First-principles data

Task: estimate the HSE result for a thin (100)-oriented layer of Fe$_4$Ni$_5$Pd$_4$ (approximately 9 Å thick, indexed in the unit cell of the ordered structure) (remark: doubtful: the cells may be in different spin or electronic states, so their differences needn't come from the stated change).
Answer: work function φ 4.22 eV

Q: What does PET-OMAD-S (machine-learned potential) give for Al$_2$Cu$_3$Ti in P6$_3$/mmc (remark: without LO-TO splitting)?
A: The highest optical phonon frequency at Γ is 334 1/cm.